Simulation summary

r2SCAN gives RbKMgH4 in Cmcm a ΔE_f of -0.34 eV atom⁻¹.
r2SCAN+rVV10 predicts that HoAl3Cl12 in #151 has a VB1–VB2 splitting of 0.00 eV.
r2SCAN gives Zr5S2 in C2/c an imaginary part of the interband dielectric function at 3 eV of 14 and an imaginary part of the interband dielectric function at 5 eV of 7.0.
r2SCAN gives K4ScNp3O12 in #229 an average electron effective mass of 3.20 m₀.
r2SCAN predicts that NaMg2TcN4 in #31 has a minimum technetium–nitrogen bond distance d_min of 1.79 Å, a minimum magnesium–nitrogen bond distance d_min of 2.07 Å and a minimum sodium–nitrogen bond distance d_min of 2.35 Å.
r2SCAN predicts that Sc6P2TeSe3 in #12 has a single-crystal elastic constant C44 of 76.0 GPa, a single-crystal elastic constant C55 of 47.9 GPa, a single-crystal elastic constant C66 of 45.2 GPa, a single-crystal elastic constant C15 of 9.6 GPa, a single-crystal elastic constant C25 of -7.1 GPa and a single-crystal elastic constant C35 of -4.2 GPa.
r2SCAN shifted to the HSE06 gap predicts that dysprosium titanate in #227 has a threshold energy for direct absorption of 10 per micrometer of 4.74 eV, an absorption coefficient at 589 nm from direct transitions of 0.00 per μm and an ideal solar cell efficiency for a 0.5 μm thick absorber with direct absorption only of 0.0 %.
r2SCAN+rVV10 gives C18H22N2O10 in #2 a Bader volume averaged over C sites of 9.1 Å³, a Bader volume averaged over H sites of 3.8 Å³, a Bader volume averaged over O sites of 16.6 Å³ and a Bader volume averaged over N sites of 15.5 Å³.
r2SCAN predicts that Ba3PaZr2O9 in #164 has a Fermi-level DOS projected onto Ba 5d orbitals (per eV per Ba atom) of 0.047, a Fermi-level DOS projected onto Pa 6d orbitals (per eV per Pa atom) of 0.044, a Fermi-level DOS projected onto Pa 5f orbitals (per eV per Pa atom) of 2.32, a Fermi-level DOS projected onto Zr 4d orbitals (per eV per Zr atom) of 0.093 and a Fermi-level DOS projected onto O 2p orbitals (per eV per O atom) of 0.001.
r2SCAN shifted to the HSE06 gap gives zirconium titanate in #13 a threshold energy for direct absorption of 1 per micrometer of 5.10 eV, a computed absorption onset relative to the band gap of 0.35 eV, a threshold energy for direct absorption of 10 per micrometer of 5.22 eV, an absorption coefficient at 589 nm from direct transitions of 0.00 per μm and an ideal solar cell efficiency for a 0.5 μm thick absorber with direct absorption only of 0.0 %.
r2SCAN+rVV10 predicts that ZnGa2Cl6 in C2/c has a VB1–VB2 splitting of 0.11 eV.
r2SCAN gives Zr4BiSbAs2 in #187 a DOS(E_F) of 0.28 per eV per atom.